r2SCAN gives tetragonal PuCo2Si2 (I4/mmm) a colour CIELAB (L*) of 76, a colour CIELAB (a*) of 4, a colour CIELAB (b*) of 3 and a colour CIELAB (C*) of 5.